Computed values

## MgNi2In4 [R-3m], (10-11) face, slab thickness = 3.7 Å
PBEsol results
work function: 4.00 eV

## Ta3V3Rh2 [R32], (10-10) face, slab thickness = 4.0 Å
optB88-vdW results
work function: 3.90 eV

## Zr2Ga [P63/mmc], (10-10) face, slab thickness = 12.5 Å
HSE06 results
work function: 3.72 eV

## MgLaPt [P4/nmm], (100) surface, 10.5 Å film
PBEsol results
work function: 3.26 eV

## Ba4GaO [Pmn21], (110) face, slab thickness = 12.4 Å
optB88-vdW results
work function: 1.12 eV

## SrPdSb [I41md], (100) surface, 6.7 Å film
LDA results
work function: 3.74 eV

## Ti3FeRh2 [P4/mmm], (110) face, slab thickness = 4.1 Å
r2SCAN+rVV10 results
work function: 4.33 eV

## MgSc2Ir, (110) film, about 9 Å thick (on the ordered crystal's own axes), with Rh for the outermost Ir
mBEEF results
work function: 3.67 eV

## ordered TaW0.8Mo0.2 [P4/mmm], (101) face, slab thickness = 12.6 Å
BEEF-vdW results
work function: 4.23 eV

## MgYAl4 [Immm], (100) face, slab thickness = 4.5 Å
r2SCAN results
work function: 4.18 eV

## Nb5Cu [P4/mmm], (110) face, slab thickness = 4.7 Å
GAM results
work function: 4.25 eV

## VO [P4/nmm], (100) face, slab thickness = 9.8 Å
r2SCAN results
work function: 3.15 eV

## ZrCoGe [Pnma], (010) surface, 5.8 Å film
WC results
work function: 3.97 eV

## Y2ScZn [P4mm], (110) face, slab thickness = 4.8 Å
r2SCAN results
work function: 3.07 eV

## ZrNi2Cu [I4/mmm], (100) face, slab thickness = 7.6 Å
r2SCAN+rVV10 results
work function: 4.12 eV

## Rh5Zn4Si [P4/mmm], (101) face, slab thickness = 5.8 Å
HISS results
work function: 4.24 eV

## Hf2Co2In, (100)-cut slab, roughly 7 angstroms thick, using the ordered phase's crystallographic axes, outermost cobalt atoms replaced by iridium
HSE06 results
work function: 3.80 eV

## VGe2 [I4/mmm], (100) face, slab thickness = 6.5 Å
HSEsol results
work function: 4.67 eV

## Sr2As [I4/mmm], (100) face, slab thickness = 9.5 Å
BEEF-vdW results
work function: 2.60 eV

## GeSi3C3Sn [Amm2], (010) face, slab thickness = 6.9 Å
optPBE-vdW results
work function: 4.90 eV

## LaIrPdGa2 [P4/nmm], (100) face, slab thickness = 6.4 Å
MS0 results
work function: 3.87 eV

## Ti4AuC2As [P-6m2], (11-20) face, slab thickness = 6.2 Å
HSE06 results
work function: 3.83 eV

## La6GaSn2, (10-10)-cut slab, roughly 7 angstroms thick, using the ordered phase's crystallographic axes, outermost lanthanum atoms replaced by cerium
PBEsol+SOC results
work function: 3.02 eV

## Sc3Pd2Zn, (110)-cut slab, t ≈ 9 Å, outermost Pd atoms replaced with Au
BEEF-vdW results
work function: 3.86 eV